Simulation summary

DFT (PBEsol) run on Sc8Ag4ZnCd3 in Fmm2, No. 42 finished: calculated band gap = 0.0 eV